| Crystal | Method | Remark | Result |
|---|---|---|---|
| Cl grain-boundary diffusion in fcc Cu along the Σ5 (310)[001] symmetric tilt boundary | r2SCAN meta-GGA | this method missed its lab check | activation enthalpy of diffusion in the [001] direction, including any defect formation enthalpy 1.00 eV; activation enthalpy of diffusion in the [1-30] direction, including any defect formation enthalpy 1.35 eV; activation energy in the easiest direction minus the bulk value -0.44 eV; Q<sub>gb</sub>,min − Q<sub>bulk</sub> + E<sub>seg</sub> -1.76 eV |
| B migration along a Σ3 [1-10](112) symmetric tilt boundary of bcc-W | DFT (PBEsol) | the same calculation in r2SCAN missed its lab check | activation enthalpy of diffusion in the [1-10] direction, including any defect formation enthalpy 2.42 eV; activation enthalpy of diffusion in the [11-1] direction, including any defect formation enthalpy 2.77 eV; activation energy in the easiest direction minus the bulk value 0.81 eV; Q<sub>gb</sub>,min − Q<sub>bulk</sub> + E<sub>seg</sub> -0.82 eV |
| S diffusion along the Σ7 (21-30)[0001] symmetric tilt grain boundary in hcp Ru | RPBE | the same calculation in r2SCAN missed its lab check | activation enthalpy of diffusion in the [0001] direction, including any defect formation enthalpy 1.13 eV |
| Co migration in bulk Rh | RPBE | the same calculation in r2SCAN missed its lab check | Q (formation + migration) 3.21 eV |